Computed values

At the ωB97M-V/SMD//B3LYP-D4 level, the second intermediate in the aqueous cleavage of the Sn-O bond of Sn(OH)3-OSi(OH)3 (a cluster model of a silicate of Sn) by HF2⁻ (3 further explicit waters, etchant at 1 mol/L, a path on which the metal first binds the new group; at this point: with the bond whole and a new group other than water on the metal) shows a bond order (Wiberg) of the Sn–O linkage to the departing fragment of 0.53, an IAO atomic charge at the Sn centre of 2.01 e and an IAO partial charge of the leaving oxygen atom of -1.05 e.
At the DD-PBE0 on HSE06 geometries level, W on the Hf site in monoclinic HfO2 (charge 0, spin 1, about C1 symmetry, nucleus: O with 2 Hf at 2.04 to 2.11 Å and 1 W at 2.06 Å, 2.06 Å from the atom with the most spin) shows an isotropic part of the ¹⁷O hyperfine tensor of 2.11 MHz, a ¹⁷O anisotropic HFCC A_aniso (A∥ = A_iso + 2A_aniso) of -3.13 MHz, a ¹⁷O quadrupole coupling constant of -2.88 MHz and a Voronoi spin population of the atom of 0.087 electrons.
At the RPBE//rev-vdW-DF2 level, the reaction Rh(cod)(Cp)* + O* → Rh(cyclo[CCHCHCHCH])(cod)* + OH* on Rh(111) precovered with 5.1 O per nm² (1.57 nm² cell, cod: 1,5-cyclooctadiene) (remark: the barrier may be too high, as the path starts above the reactants' lowest state; a lower path, on which other bonds change too, may exist; the clean surface's cell may differ in width) shows a ΔE_TS relative to the clean surface (gas-phase reference for both) of 0.65 eV.
At the r2SCAN+rVV10 level, a Ru atom (bonded to 7 C, and to 3 Ru of the surface) of intact adsorbed tricarbonyl(1,3-cyclohexadiene)ruthenium on Ru(0001), with a quarter layer of O in hcp hollows (2×2) (coverage 0.99 per nm²) shows a Ru-C bond length (min) of 1.95 Å, a largest bonded Ru–C distance of 2.24 Å, a shortest bond length Ru-Ru (to the surface) of 2.72 Å, a longest bond length Ru-Ru (to the surface) of 2.74 Å and a height above the topmost non-hydrogen atom of the adsorbate-free surface of 1.3 Å.
At the DD-RSH-CAM level, Re on Ga's site in ZnInGaO4 [R3m] (remark: a further charge may be stable) shows a most positive stable charge state of 4 e and a q_min (lowest stable charge state) of 0.00 e.
According to r2SCAN+rVV10, the reaction Mo(CO)6 → Mo(CO)5* + CO at a full inhibitor layer of CF3COOH (bound by CF3COOH + OH* → C2O2F3* + H2O; 3.4 per nm²) on amorphous SiO2 with 4.1 OH per nm² (1.45 nm² cell) (remark: not checked against measurements; an unconfirmed saddle; one patch of a glass that a learned potential made; the slab has a lower form) has a saddle-point energy relative to the isolated reactants of 1.07 eV, an energy barrier with respect to the adsorbed state of 1.69 eV and a shift of the transition-state energy by the inhibitor, inhibited less uninhibited surface, each at its best site of 0.70 eV.
At the HSE06 ΔSCF on r2SCAN+rVV10 geometries level, β-Si3N4(10-10) with 4.5 NH2 and 4.5 NH per nm² (remark: its lab check passed, but had no case like this) shows a silicon 2p3/2 ionisation energy (interior line, approx. 4 Å below the surface, relative to vacuum, calibrated against a single measured line) of 105.59 eV and a nitrogen 1s ionisation energy (interior line, approx. 4 Å below the surface, relative to vacuum, calibrated against a single measured line) of 401.40 eV.
At the r2SCAN (VASP) level, interstitial Na at the intrinsic stacking fault on (111) in InSb [F-43m] (charge +1, relative to its lowest site in the bulk on the polar fault's lower-energy side) (remark: not checked against measurements; uncertain by about 0.005 eV from the potential step across the fault) shows a defect site energy at a distance of 1.8 Å from the central plane of the fault in the cation-face direction (coordination: 3 Sb, 3 In) of -0.217 eV, a defect site energy at a distance of 5.2 Å from the central plane of the fault in the cation-face direction (coordination: 4 In, 6 Sb) of -0.011 eV, a site energy at 5.2 Å from the fault center toward the anion face, next to 4 Sb of 0.038 eV, a relative energy of the site coordinated by 4 In and 6 Sb atoms, 6.2 Å from the fault centre towards the anion-terminated face of -0.005 eV and a site energy at 9.0 Å from the fault center toward the anion face, next to 4 Sb of 0.049 eV.